crystal & space group & system & method & atomic volume [A^3/atom] \\
\hline
TiW2Al6 & C222 & at 6 GPa & CHGNet 0.3.0 (machine-learned potential) & 14.9 \\
V3FeAl2C2 & P3m1 & +2% biaxial strain in the (0001) plane & PET-OMat-S (machine-learned potential) & 12.0 \\